Relaxed structures from a DFT study of these cases:
- a 2-atom Bi cluster on bare MgO(100)
- a single Bi adatom on bare MgO(100)
- a 3-atom Bi cluster on bare MgO(100)
- a 4-atom Bi cluster on bare MgO(100)
- a 5-atom Bi cluster on bare MgO(100)
- a 6-atom Bi cluster on bare MgO(100)

They can include metastable forms and reference structures, such as a clean host or a free molecule. Learned potentials proposed many of the starting structures, and made any amorphous part.

A slab (Bi2Mg48O48), relaxed in r2SCAN+rVV10 with the first 32 atoms held:
98
Lattice="11.8655 0 0 0 11.8655 0 0 0 22.7" pbc="T T F"
O 1.465 1.476 2
O 4.431 1.476 2
O 7.398 1.476 2
O 10.364 1.476 2
Mg 2.948 2.96 2.04
Mg 5.915 2.96 2.04
Mg 8.881 2.96 2.04
Mg 11.847 2.96 2.04
O 1.465 4.443 2
O 4.431 4.443 2
O 7.398 4.443 2
O 10.364 4.443 2
Mg 2.948 5.926 2.04
Mg 5.915 5.926 2.04
Mg 8.881 5.926 2.04
Mg 11.847 5.926 2.04
O 1.465 7.409 2
O 4.431 7.409 2
O 7.398 7.409 2
O 10.364 7.409 2
Mg 2.948 8.892 2.04
Mg 5.915 8.892 2.04
Mg 8.881 8.892 2.04
Mg 11.847 8.892 2.04
O 1.465 10.376 2
O 4.431 10.376 2
O 7.398 10.376 2
O 10.364 10.376 2
Mg 2.948 11.859 2.04
Mg 5.915 11.859 2.04
Mg 8.881 11.859 2.04
Mg 11.847 11.859 2.04
Mg 1.465 1.475 4.125
Mg 4.427 1.476 4.126
Mg 7.402 1.481 4.117
Mg 10.367 1.476 4.121
O 2.948 2.96 4.121
O 5.916 2.959 4.12
O 8.882 2.961 4.12
O 11.847 2.961 4.12
Mg 1.464 4.442 4.121
Mg 4.431 4.443 4.12
Mg 7.398 4.443 4.121
Mg 10.365 4.442 4.12
O 2.948 5.927 4.121
O 5.915 5.928 4.122
O 8.881 5.925 4.12
O 11.847 5.925 4.12
Mg 1.463 7.408 4.12
Mg 4.429 7.409 4.124
Mg 7.401 7.406 4.118
Mg 10.364 7.408 4.119
O 2.956 8.895 4.131
O 5.91 8.897 4.127
O 8.879 8.892 4.12
O 11.844 8.889 4.115
Mg 1.465 10.378 4.122
Mg 4.427 10.377 4.111
Mg 7.401 10.376 4.12
Mg 10.366 10.377 4.119
O 2.956 11.854 4.135
O 5.911 11.853 4.126
O 8.88 11.859 4.12
O 11.845 11.861 4.119
Mg 5.943 0.023 6.194
O 1.459 1.485 6.236
O 4.437 1.477 6.236
O 7.404 1.481 6.237
O 10.363 1.477 6.24
Mg 2.949 2.963 6.204
Mg 5.914 2.965 6.204
Mg 8.884 2.961 6.203
Mg 11.846 2.961 6.202
O 1.465 4.443 6.241
O 4.432 4.444 6.241
O 7.398 4.443 6.241
O 10.364 4.443 6.24
Mg 2.946 5.922 6.205
Mg 5.914 5.921 6.205
Mg 8.883 5.924 6.202
Mg 11.846 5.924 6.203
O 1.458 7.402 6.237
O 4.432 7.413 6.243
O 7.402 7.405 6.239
O 10.362 7.408 6.239
Mg 2.915 8.873 6.225
Mg 5.943 8.867 6.198
Mg 8.887 8.893 6.202
Mg 11.84 8.891 6.196
O 1.455 10.367 6.203
O 7.397 10.377 6.236
O 10.361 10.375 6.24
Mg 8.888 11.86 6.203
Mg 11.846 11.858 6.212
Mg 2.92 0.014 6.257
O 4.445 10.374 6.308
Bi 4.53 10.286 8.956
Bi 2.065 11.05 9.619

A slab (Bi2Mg48O48), relaxed in r2SCAN+rVV10 with the first 32 atoms held:
98
Lattice="11.8655 0 0 0 11.8655 0 0 0 22.7" pbc="T T F"
O 1.465 1.476 2
O 4.431 1.476 2
O 7.398 1.476 2
O 10.364 1.476 2
Mg 2.948 2.96 2.04
Mg 5.915 2.96 2.04
Mg 8.881 2.96 2.04
Mg 11.847 2.96 2.04
O 1.465 4.443 2
O 4.431 4.443 2
O 7.398 4.443 2
O 10.364 4.443 2
Mg 2.948 5.926 2.04
Mg 5.915 5.926 2.04
Mg 8.881 5.926 2.04
Mg 11.847 5.926 2.04
O 1.465 7.409 2
O 4.431 7.409 2
O 7.398 7.409 2
O 10.364 7.409 2
Mg 2.948 8.892 2.04
Mg 5.915 8.892 2.04
Mg 8.881 8.892 2.04
Mg 11.847 8.892 2.04
O 1.465 10.376 2
O 4.431 10.376 2
O 7.398 10.376 2
O 10.364 10.376 2
Mg 2.948 11.859 2.04
Mg 5.915 11.859 2.04
Mg 8.881 11.859 2.04
Mg 11.847 11.859 2.04
Mg 1.465 1.475 4.121
Mg 4.426 1.472 4.118
Mg 7.398 1.473 4.121
Mg 10.367 1.473 4.119
O 2.948 2.958 4.12
O 5.92 2.963 4.126
O 8.875 2.965 4.128
O 11.845 2.959 4.121
Mg 1.465 4.443 4.121
Mg 4.431 4.447 4.126
Mg 7.395 4.448 4.112
Mg 10.365 4.445 4.123
O 2.947 5.926 4.12
O 5.919 5.918 4.134
O 8.877 5.917 4.129
O 11.846 5.926 4.121
Mg 1.466 7.41 4.122
Mg 4.433 7.41 4.123
Mg 7.396 7.41 4.123
Mg 10.366 7.412 4.121
O 2.947 8.893 4.119
O 5.912 8.895 4.118
O 8.885 8.896 4.114
O 11.848 8.893 4.12
Mg 1.465 10.374 4.121
Mg 4.431 10.373 4.122
Mg 7.397 10.374 4.121
Mg 10.365 10.375 4.12
O 2.947 11.858 4.12
O 5.915 11.86 4.12
O 8.881 11.861 4.12
O 11.848 11.859 4.12
O 1.464 1.476 6.241
O 4.427 1.47 6.237
O 7.396 1.478 6.237
O 10.368 1.472 6.239
Mg 5.885 2.93 6.193
Mg 8.906 2.935 6.2
Mg 2.943 2.959 6.204
Mg 11.851 2.959 6.204
O 1.463 4.442 6.241
O 4.431 4.436 6.233
O 10.36 4.442 6.243
Mg 2.945 5.926 6.206
Mg 11.851 5.928 6.206
Mg 8.901 5.957 6.217
O 1.464 7.409 6.242
O 4.422 7.416 6.234
O 7.407 7.419 6.2
O 10.371 7.415 6.239
Mg 2.948 8.893 6.204
Mg 5.917 8.894 6.213
Mg 8.881 8.897 6.199
Mg 11.849 8.893 6.204
O 1.465 10.376 6.241
O 4.431 10.376 6.241
O 7.399 10.379 6.24
O 10.365 10.377 6.24
Mg 2.947 11.855 6.203
Mg 5.914 11.851 6.204
Mg 8.88 11.853 6.203
Mg 11.849 11.856 6.203
O 7.4 4.431 6.311
Mg 5.894 5.957 6.251
Bi 7.335 4.359 8.969
Bi 6.556 6.817 9.637

A slab (Bi2Mg48O48), relaxed in PBEsol with the first 32 atoms held:
98
Lattice="11.8655 0 0 0 11.8655 0 0 0 22.7" pbc="T T F"
O 1.465 1.476 2
O 4.431 1.476 2
O 7.398 1.476 2
O 10.364 1.476 2
Mg 2.948 2.96 2.04
Mg 5.915 2.96 2.04
Mg 8.881 2.96 2.04
Mg 11.847 2.96 2.04
O 1.465 4.443 2
O 4.431 4.443 2
O 7.398 4.443 2
O 10.364 4.443 2
Mg 2.948 5.926 2.04
Mg 5.915 5.926 2.04
Mg 8.881 5.926 2.04
Mg 11.847 5.926 2.04
O 1.465 7.409 2
O 4.431 7.409 2
O 7.398 7.409 2
O 10.364 7.409 2
Mg 2.948 8.892 2.04
Mg 5.915 8.892 2.04
Mg 8.881 8.892 2.04
Mg 11.847 8.892 2.04
O 1.465 10.376 2
O 4.431 10.376 2
O 7.398 10.376 2
O 10.364 10.376 2
Mg 2.948 11.859 2.04
Mg 5.915 11.859 2.04
Mg 8.881 11.859 2.04
Mg 11.847 11.859 2.04
Mg 1.465 1.475 4.135
Mg 4.427 1.472 4.132
Mg 7.398 1.473 4.135
Mg 10.367 1.473 4.133
O 2.948 2.958 4.133
O 5.921 2.963 4.14
O 8.875 2.965 4.142
O 11.845 2.96 4.135
Mg 1.465 4.443 4.135
Mg 4.431 4.447 4.14
Mg 7.395 4.448 4.125
Mg 10.365 4.445 4.138
O 2.947 5.926 4.134
O 5.92 5.918 4.149
O 8.877 5.918 4.144
O 11.846 5.926 4.135
Mg 1.466 7.41 4.136
Mg 4.433 7.409 4.138
Mg 7.396 7.41 4.137
Mg 10.366 7.412 4.135
O 2.947 8.893 4.133
O 5.912 8.894 4.132
O 8.885 8.895 4.129
O 11.848 8.893 4.133
Mg 1.466 10.374 4.135
Mg 4.431 10.373 4.136
Mg 7.397 10.374 4.135
Mg 10.365 10.375 4.134
O 2.947 11.858 4.133
O 5.914 11.86 4.134
O 8.881 11.861 4.134
O 11.848 11.859 4.133
Mg 5.885 2.931 6.221
Mg 8.906 2.934 6.226
Mg 2.943 2.959 6.229
Mg 11.851 2.959 6.23
Mg 2.945 5.926 6.232
Mg 11.851 5.928 6.231
Mg 8.901 5.957 6.245
O 7.407 7.419 6.231
Mg 2.948 8.893 6.229
Mg 5.916 8.894 6.239
Mg 8.881 8.898 6.225
Mg 11.849 8.893 6.229
Mg 2.947 11.856 6.228
Mg 5.913 11.852 6.229
Mg 8.881 11.853 6.228
Mg 11.849 11.856 6.228
O 1.464 1.476 6.271
O 4.426 1.47 6.266
O 7.397 1.477 6.267
O 10.368 1.472 6.269
O 1.463 4.442 6.271
O 4.429 4.436 6.261
O 7.401 4.432 6.339
O 10.361 4.442 6.272
Mg 5.894 5.956 6.28
O 1.464 7.409 6.271
O 4.421 7.416 6.263
O 10.371 7.415 6.267
O 1.465 10.376 6.271
O 4.431 10.376 6.27
O 7.399 10.379 6.269
O 10.365 10.377 6.269
Bi 7.354 4.369 8.988
Bi 6.573 6.83 9.645

A slab (Bi2Mg48O48), relaxed in rev-vdW-DF2 with the first 32 atoms held:
98
Lattice="11.8655 0 0 0 11.8655 0 0 0 22.7" pbc="T T F"
O 1.465 1.476 2
O 4.431 1.476 2
O 7.398 1.476 2
O 10.364 1.476 2
Mg 2.948 2.96 2.04
Mg 5.915 2.96 2.04
Mg 8.881 2.96 2.04
Mg 11.847 2.96 2.04
O 1.465 4.443 2
O 4.431 4.443 2
O 7.398 4.443 2
O 10.364 4.443 2
Mg 2.948 5.926 2.04
Mg 5.915 5.926 2.04
Mg 8.881 5.926 2.04
Mg 11.847 5.926 2.04
O 1.465 7.409 2
O 4.431 7.409 2
O 7.398 7.409 2
O 10.364 7.409 2
Mg 2.948 8.892 2.04
Mg 5.915 8.892 2.04
Mg 8.881 8.892 2.04
Mg 11.847 8.892 2.04
O 1.465 10.376 2
O 4.431 10.376 2
O 7.398 10.376 2
O 10.364 10.376 2
Mg 2.948 11.859 2.04
Mg 5.915 11.859 2.04
Mg 8.881 11.859 2.04
Mg 11.847 11.859 2.04
Mg 4.428 1.473 4.147
Mg 10.367 1.474 4.149
O 2.948 2.959 4.15
Mg 7.396 4.447 4.138
O 5.913 8.894 4.148
O 8.884 8.895 4.146
O 11.848 8.893 4.15
Mg 1.466 10.375 4.15
Mg 7.397 10.374 4.149
Mg 10.365 10.375 4.149
Mg 1.465 1.476 4.151
Mg 7.398 1.474 4.151
O 5.92 2.963 4.157
O 8.876 2.964 4.158
O 11.846 2.959 4.151
Mg 1.465 4.443 4.15
Mg 4.432 4.447 4.157
Mg 10.365 4.445 4.154
O 2.947 5.926 4.151
O 5.919 5.919 4.162
O 8.878 5.919 4.159
O 11.846 5.926 4.151
Mg 1.466 7.41 4.151
Mg 4.433 7.409 4.154
Mg 7.395 7.41 4.155
Mg 10.365 7.411 4.15
O 2.947 8.893 4.15
Mg 4.431 10.373 4.151
O 2.947 11.858 4.15
O 5.914 11.86 4.15
O 8.882 11.86 4.15
O 11.848 11.859 4.15
O 1.464 1.476 6.3
O 4.428 1.471 6.296
O 7.397 1.477 6.297
O 10.367 1.473 6.298
Mg 5.89 2.937 6.256
Mg 8.902 2.938 6.261
Mg 2.944 2.96 6.265
Mg 11.852 2.96 6.266
O 1.464 4.443 6.3
O 4.43 4.438 6.292
O 10.362 4.442 6.301
Mg 2.946 5.925 6.266
Mg 5.897 5.95 6.314
Mg 11.851 5.927 6.266
Mg 8.898 5.952 6.278
O 1.465 7.409 6.3
O 4.424 7.414 6.294
O 7.404 7.417 6.267
O 10.369 7.414 6.297
Mg 2.948 8.893 6.265
Mg 5.915 8.894 6.271
Mg 8.881 8.897 6.26
Mg 11.849 8.893 6.265
O 1.465 10.376 6.3
O 4.431 10.376 6.299
O 7.399 10.378 6.298
O 10.364 10.377 6.298
Mg 2.947 11.857 6.264
Mg 5.914 11.853 6.264
Mg 8.881 11.854 6.264
Mg 11.849 11.857 6.264
O 7.401 4.434 6.365
Bi 7.37 4.397 9.139
Bi 6.534 6.872 9.751

A slab (Bi3Mg48O48, net moment 1 μB), relaxed in r2SCAN+rVV10 with the first 32 atoms held:
99
Lattice="11.8655 0 0 0 11.8655 0 0 0 22.7" pbc="T T F"
O 1.465 1.476 2
O 4.431 1.476 2
O 7.398 1.476 2
O 10.364 1.476 2
Mg 2.948 2.96 2.04
Mg 5.915 2.96 2.04
Mg 8.881 2.96 2.04
Mg 11.847 2.96 2.04
O 1.465 4.443 2
O 4.431 4.443 2
O 7.398 4.443 2
O 10.364 4.443 2
Mg 2.948 5.926 2.04
Mg 5.915 5.926 2.04
Mg 8.881 5.926 2.04
Mg 11.847 5.926 2.04
O 1.465 7.409 2
O 4.431 7.409 2
O 7.398 7.409 2
O 10.364 7.409 2
Mg 2.948 8.892 2.04
Mg 5.915 8.892 2.04
Mg 8.881 8.892 2.04
Mg 11.847 8.892 2.04
O 1.465 10.376 2
O 4.431 10.376 2
O 7.398 10.376 2
O 10.364 10.376 2
Mg 2.948 11.859 2.04
Mg 5.915 11.859 2.04
Mg 8.881 11.859 2.04
Mg 11.847 11.859 2.04
Mg 1.467 1.481 4.12
Mg 4.432 1.478 4.121
Mg 7.397 1.479 4.121
Mg 10.362 1.477 4.127
O 2.95 2.962 4.117
O 5.911 2.963 4.115
O 8.878 2.963 4.115
O 11.85 2.962 4.118
Mg 1.465 4.439 4.122
Mg 4.431 4.442 4.119
Mg 7.397 4.44 4.121
Mg 10.364 4.439 4.121
O 2.949 5.925 4.119
O 5.914 5.926 4.119
O 8.881 5.93 4.12
O 11.848 5.93 4.121
Mg 1.472 7.402 4.116
Mg 4.432 7.407 4.12
Mg 7.392 7.404 4.118
Mg 10.363 7.405 4.124
O 2.946 8.891 4.119
O 5.915 8.89 4.118
O 8.894 8.901 4.134
O 11.837 8.901 4.132
Mg 1.468 10.38 4.125
Mg 4.432 10.377 4.119
Mg 7.396 10.381 4.127
Mg 10.363 10.383 4.098
O 8.89 11.844 4.138
O 11.839 11.845 4.137
O 2.948 11.858 4.118
O 5.913 11.858 4.117
Mg 0.019 0.041 6.239
O 1.482 1.485 6.222
O 4.431 1.476 6.239
O 7.38 1.491 6.214
O 10.361 1.479 6.193
Mg 2.95 2.961 6.203
Mg 5.912 2.961 6.202
Mg 8.881 2.961 6.213
Mg 11.845 2.961 6.218
O 1.465 4.443 6.241
O 4.431 4.444 6.239
O 7.397 4.445 6.239
O 10.363 4.447 6.238
Mg 2.951 5.921 6.203
Mg 5.912 5.922 6.204
Mg 8.879 5.916 6.205
Mg 11.848 5.914 6.205
O 1.472 7.401 6.236
O 4.431 7.409 6.239
O 7.392 7.402 6.238
O 10.365 7.416 6.242
Mg 0.027 8.852 6.192
Mg 2.957 8.892 6.203
Mg 5.907 8.893 6.203
Mg 8.837 8.859 6.203
O 1.464 10.37 6.232
O 4.431 10.375 6.238
O 7.395 10.367 6.223
Mg 2.955 11.86 6.205
Mg 5.91 11.861 6.207
Mg 8.84 0.037 6.262
O 10.369 10.365 6.393
Bi 10.514 10.226 8.834
Bi 11.392 1.045 9.575
Bi 8.533 0.306 9.654

A slab (Bi3Mg48O48, net moment 1 μB), relaxed in r2SCAN+rVV10 with the first 32 atoms held:
99
Lattice="11.8655 0 0 0 11.8655 0 0 0 22.7" pbc="T T F"
O 1.465 1.476 2
O 4.431 1.476 2
O 7.398 1.476 2
O 10.364 1.476 2
Mg 2.948 2.96 2.04
Mg 5.915 2.96 2.04
Mg 8.881 2.96 2.04
Mg 11.847 2.96 2.04
O 1.465 4.443 2
O 4.431 4.443 2
O 7.398 4.443 2
O 10.364 4.443 2
Mg 2.948 5.926 2.04
Mg 5.915 5.926 2.04
Mg 8.881 5.926 2.04
Mg 11.847 5.926 2.04
O 1.465 7.409 2
O 4.431 7.409 2
O 7.398 7.409 2
O 10.364 7.409 2
Mg 2.948 8.892 2.04
Mg 5.915 8.892 2.04
Mg 8.881 8.892 2.04
Mg 11.847 8.892 2.04
O 1.465 10.376 2
O 4.431 10.376 2
O 7.398 10.376 2
O 10.364 10.376 2
Mg 2.948 11.859 2.04
Mg 5.915 11.859 2.04
Mg 8.881 11.859 2.04
Mg 11.847 11.859 2.04
Mg 1.461 1.478 4.12
Mg 4.426 1.479 4.126
Mg 7.404 1.483 4.117
Mg 10.367 1.476 4.122
O 2.949 2.96 4.118
O 5.917 2.958 4.119
O 8.881 2.96 4.119
O 11.845 2.962 4.117
Mg 1.464 4.443 4.121
Mg 4.43 4.443 4.119
Mg 7.399 4.443 4.121
Mg 10.365 4.443 4.119
O 2.949 5.925 4.117
O 5.917 5.927 4.118
O 8.881 5.926 4.119
O 11.844 5.923 4.116
Mg 1.462 7.408 4.121
Mg 4.426 7.407 4.127
Mg 7.403 7.403 4.118
Mg 10.367 7.409 4.121
O 2.963 8.901 4.138
O 5.906 8.904 4.133
O 8.877 8.892 4.12
O 11.844 8.889 4.116
Mg 1.464 10.374 4.128
Mg 4.423 10.375 4.098
Mg 7.402 10.375 4.123
Mg 10.368 10.376 4.121
O 5.906 11.848 4.132
O 2.962 11.851 4.137
O 8.877 11.859 4.121
O 11.845 11.862 4.117
Mg 2.901 0.03 6.246
Mg 5.954 0.038 6.193
O 1.455 1.494 6.22
O 4.437 1.477 6.231
O 7.406 1.484 6.236
O 10.363 1.477 6.24
Mg 2.946 2.966 6.205
Mg 5.914 2.968 6.203
Mg 8.885 2.962 6.203
Mg 11.846 2.962 6.202
O 1.465 4.443 6.239
O 4.432 4.442 6.238
O 7.398 4.443 6.239
O 10.363 4.443 6.238
Mg 2.946 5.921 6.206
Mg 5.914 5.918 6.203
Mg 8.885 5.924 6.203
Mg 11.845 5.923 6.201
O 1.452 7.391 6.216
O 4.439 7.407 6.226
O 7.405 7.403 6.237
O 10.362 7.408 6.239
Mg 5.95 8.849 6.199
Mg 8.891 8.891 6.205
Mg 11.846 8.893 6.213
O 1.461 10.374 6.195
O 7.391 10.376 6.241
O 10.36 10.375 6.238
Mg 8.892 11.86 6.205
Mg 11.846 11.857 6.217
Mg 2.904 8.853 6.257
O 4.443 10.379 6.391
Bi 4.597 10.464 8.837
Bi 2.038 11.622 9.609
Bi 2.447 8.701 9.657

A slab (Bi3Mg48O48, net moment 1 μB), relaxed in r2SCAN+rVV10 with the first 32 atoms held:
99
Lattice="11.8655 0 0 0 11.8655 0 0 0 22.7" pbc="T T F"
O 1.465 1.476 2
O 4.431 1.476 2
O 7.398 1.476 2
O 10.364 1.476 2
Mg 2.948 2.96 2.04
Mg 5.915 2.96 2.04
Mg 8.881 2.96 2.04
Mg 11.847 2.96 2.04
O 1.465 4.443 2
O 4.431 4.443 2
O 7.398 4.443 2
O 10.364 4.443 2
Mg 2.948 5.926 2.04
Mg 5.915 5.926 2.04
Mg 8.881 5.926 2.04
Mg 11.847 5.926 2.04
O 1.465 7.409 2
O 4.431 7.409 2
O 7.398 7.409 2
O 10.364 7.409 2
Mg 2.948 8.892 2.04
Mg 5.915 8.892 2.04
Mg 8.881 8.892 2.04
Mg 11.847 8.892 2.04
O 1.465 10.376 2
O 4.431 10.376 2
O 7.398 10.376 2
O 10.364 10.376 2
Mg 2.948 11.859 2.04
Mg 5.915 11.859 2.04
Mg 8.881 11.859 2.04
Mg 11.847 11.859 2.04
Mg 1.468 1.476 4.121
Mg 4.428 1.475 4.12
Mg 7.393 1.474 4.126
Mg 10.37 1.471 4.118
O 2.945 2.957 4.116
O 5.929 2.968 4.138
O 8.872 2.972 4.135
O 11.843 2.96 4.12
Mg 1.469 4.443 4.121
Mg 4.43 4.441 4.127
Mg 7.39 4.442 4.102
Mg 10.369 4.442 4.122
O 2.946 5.929 4.118
O 5.928 5.918 4.137
O 8.872 5.915 4.133
O 11.843 5.926 4.12
Mg 1.468 7.409 4.122
Mg 4.427 7.411 4.12
Mg 7.393 7.412 4.125
Mg 10.371 7.416 4.116
O 2.946 8.895 4.116
O 5.915 8.892 4.118
O 8.883 8.89 4.119
O 11.848 8.893 4.118
Mg 1.466 10.376 4.118
Mg 4.43 10.376 4.12
Mg 7.397 10.376 4.119
Mg 10.366 10.376 4.12
O 2.945 11.856 4.116
O 5.915 11.858 4.118
O 8.883 11.86 4.119
O 11.847 11.858 4.119
O 1.463 1.476 6.238
O 4.418 1.459 6.215
O 7.405 1.475 6.226
O 10.372 1.47 6.237
Mg 8.916 2.916 6.199
Mg 2.947 2.96 6.213
Mg 11.857 2.958 6.205
O 1.461 4.442 6.238
O 4.428 4.441 6.195
O 10.357 4.443 6.241
Mg 2.947 5.924 6.217
Mg 11.859 5.927 6.205
Mg 5.867 5.964 6.242
Mg 8.92 5.971 6.191
O 1.464 7.41 6.239
O 4.422 7.426 6.22
O 7.403 7.409 6.23
O 10.372 7.417 6.235
Mg 2.947 8.895 6.202
Mg 5.912 8.899 6.204
Mg 8.881 8.901 6.203
Mg 11.852 8.895 6.203
O 1.464 10.375 6.238
O 4.431 10.375 6.238
O 7.398 10.375 6.237
O 10.364 10.376 6.239
Mg 2.946 11.856 6.201
Mg 5.912 11.854 6.205
Mg 8.88 11.851 6.204
Mg 11.851 11.857 6.203
Mg 5.87 2.92 6.256
O 7.408 4.446 6.39
Bi 7.561 4.547 8.838
Bi 4.975 5.649 9.607
Bi 5.453 2.738 9.672

A slab (Bi3Mg48O48, net moment 1 μB), relaxed in r2SCAN+rVV10 with the first 32 atoms held:
99
Lattice="11.8655 0 0 0 11.8655 0 0 0 22.7" pbc="T T F"
O 1.465 1.476 2
O 4.431 1.476 2
O 7.398 1.476 2
O 10.364 1.476 2
Mg 2.948 2.96 2.04
Mg 5.915 2.96 2.04
Mg 8.881 2.96 2.04
Mg 11.847 2.96 2.04
O 1.465 4.443 2
O 4.431 4.443 2
O 7.398 4.443 2
O 10.364 4.443 2
Mg 2.948 5.926 2.04
Mg 5.915 5.926 2.04
Mg 8.881 5.926 2.04
Mg 11.847 5.926 2.04
O 1.465 7.409 2
O 4.431 7.409 2
O 7.398 7.409 2
O 10.364 7.409 2
Mg 2.948 8.892 2.04
Mg 5.915 8.892 2.04
Mg 8.881 8.892 2.04
Mg 11.847 8.892 2.04
O 1.465 10.376 2
O 4.431 10.376 2
O 7.398 10.376 2
O 10.364 10.376 2
Mg 2.948 11.859 2.04
Mg 5.915 11.859 2.04
Mg 8.881 11.859 2.04
Mg 11.847 11.859 2.04
Mg 1.465 1.477 4.118
Mg 4.431 1.479 4.12
Mg 7.397 1.48 4.119
Mg 10.365 1.478 4.121
O 2.945 2.957 4.116
O 5.912 2.957 4.114
O 8.884 2.958 4.118
O 11.849 2.958 4.117
Mg 1.466 4.442 4.121
Mg 4.431 4.44 4.12
Mg 7.395 4.442 4.127
Mg 10.366 4.439 4.121
O 2.946 5.926 4.117
O 5.924 5.941 4.138
O 8.874 5.94 4.137
O 11.847 5.926 4.119
Mg 1.466 7.408 4.119
Mg 4.429 7.404 4.126
Mg 7.397 7.402 4.097
Mg 10.367 7.405 4.126
O 2.948 8.896 4.117
O 5.927 8.884 4.134
O 8.871 8.883 4.132
O 11.845 8.894 4.12
Mg 1.465 10.377 4.12
Mg 4.425 10.381 4.117
Mg 7.397 10.38 4.124
Mg 10.37 10.382 4.117
O 2.948 11.859 4.12
O 5.914 11.855 4.12
O 8.881 11.855 4.12
O 11.848 11.859 4.119
Mg 5.913 0.003 6.205
Mg 8.88 0.005 6.205
O 1.465 1.475 6.238
O 4.431 1.474 6.238
O 7.397 1.472 6.236
O 10.365 1.474 6.239
Mg 2.946 2.958 6.202
Mg 5.914 2.959 6.213
Mg 8.878 2.955 6.212
Mg 11.85 2.958 6.203
O 1.465 4.443 6.239
O 4.415 4.429 6.214
O 7.395 4.44 6.193
O 10.38 4.434 6.222
Mg 2.947 5.923 6.208
Mg 8.918 5.878 6.239
Mg 11.855 5.924 6.206
O 1.464 7.41 6.238
O 4.426 7.418 6.219
O 10.363 7.413 6.233
Mg 2.94 8.891 6.203
Mg 5.87 8.927 6.2
Mg 8.925 8.931 6.193
Mg 11.856 8.892 6.205
O 1.465 10.376 6.239
O 4.425 10.383 6.236
O 7.398 10.37 6.24
O 10.371 10.383 6.236
Mg 2.946 11.862 6.203
Mg 11.85 11.863 6.203
Mg 5.878 5.886 6.261
O 7.402 7.421 6.389
Bi 7.543 7.571 8.843
Bi 8.4 4.885 9.596
Bi 5.547 5.634 9.648

A slab (Bi3Mg48O48, net moment 1 μB), relaxed in r2SCAN+rVV10 with the first 32 atoms held:
99
Lattice="11.8655 0 0 0 11.8655 0 0 0 22.7" pbc="T T F"
O 1.465 1.476 2
O 4.431 1.476 2
O 7.398 1.476 2
O 10.364 1.476 2
Mg 2.948 2.96 2.04
Mg 5.915 2.96 2.04
Mg 8.881 2.96 2.04
Mg 11.847 2.96 2.04
O 1.465 4.443 2
O 4.431 4.443 2
O 7.398 4.443 2
O 10.364 4.443 2
Mg 2.948 5.926 2.04
Mg 5.915 5.926 2.04
Mg 8.881 5.926 2.04
Mg 11.847 5.926 2.04
O 1.465 7.409 2
O 4.431 7.409 2
O 7.398 7.409 2
O 10.364 7.409 2
Mg 2.948 8.892 2.04
Mg 5.915 8.892 2.04
Mg 8.881 8.892 2.04
Mg 11.847 8.892 2.04
O 1.465 10.376 2
O 4.431 10.376 2
O 7.398 10.376 2
O 10.364 10.376 2
Mg 2.948 11.859 2.04
Mg 5.915 11.859 2.04
Mg 8.881 11.859 2.04
Mg 11.847 11.859 2.04
Mg 1.465 1.476 4.119
Mg 4.431 1.477 4.119
Mg 7.398 1.476 4.12
Mg 10.364 1.476 4.118
O 2.948 2.96 4.119
O 5.914 2.96 4.118
O 8.882 2.96 4.12
O 11.848 2.96 4.118
Mg 1.466 4.444 4.119
Mg 4.431 4.443 4.12
Mg 7.397 4.443 4.12
Mg 10.364 4.443 4.12
O 2.948 5.926 4.119
O 5.915 5.926 4.119
O 8.881 5.926 4.12
O 11.847 5.926 4.12
Mg 1.465 7.409 4.12
Mg 4.43 7.408 4.119
Mg 7.398 7.409 4.12
Mg 10.365 7.409 4.12
O 2.949 8.892 4.12
O 5.914 8.892 4.118
O 8.88 8.892 4.12
O 11.848 8.892 4.119
Mg 1.465 10.375 4.119
Mg 4.431 10.376 4.119
Mg 7.399 10.376 4.118
Mg 10.363 10.376 4.121
O 2.948 11.859 4.12
O 5.914 11.858 4.119
O 8.881 11.859 4.124
O 11.848 11.859 4.12
O 1.464 1.477 6.241
O 4.43 1.477 6.238
O 7.395 1.479 6.231
O 10.37 1.483 6.235
Mg 2.949 2.96 6.199
Mg 5.914 2.961 6.2
Mg 8.876 2.964 6.199
Mg 11.852 2.964 6.194
O 1.466 4.443 6.239
O 4.431 4.443 6.239
O 7.397 4.444 6.239
O 10.364 4.442 6.241
Mg 2.948 5.926 6.199
Mg 5.914 5.925 6.2
Mg 8.881 5.926 6.202
Mg 11.847 5.926 6.2
O 1.465 7.409 6.239
O 4.431 7.409 6.239
O 7.397 7.41 6.241
O 10.365 7.407 6.239
Mg 2.948 8.892 6.2
Mg 5.91 8.888 6.194
Mg 8.885 8.887 6.2
Mg 11.848 8.892 6.201
O 1.467 10.374 6.238
O 4.433 10.375 6.241
O 7.391 10.37 6.235
O 10.367 10.373 6.233
Mg 2.948 11.859 6.201
Mg 5.909 11.864 6.199
Mg 8.88 11.859 6.218
Mg 11.853 11.854 6.2
Bi 10.05 0.956 9.407
Bi 7.839 10.775 9.416
Bi 9.186 11.546 11.851
